Calculated properties

Compound  Symmetry  Case  Method  Recoil atom kinetic energy after 3.64 fs [eV]  Recoil atom kinetic energy after 5.51 fs [eV]  Recoil atom kinetic energy after 7.46 fs [eV]  Recoil atom kinetic energy after 11.63 fs [eV]  Recoil atom kinetic energy after 17.2 fs [eV]  Recoil atom kinetic energy after 25.25 fs [eV]
Si (silicon)  Fd-3m, No. 227  silicon recoil atom, single 22.6 eV recoil along [-1 0.19 0] in a 144-atom cell at 0 K, 4-fold Si coordination, launched 47° from the vector to a bonded neighbour, initial line of flight passing 1.5 Å from the Si atom 4.3 Å ahead  r2SCAN molecular dynamics  21.27  19.80  18.11  15.42  14.42  12.50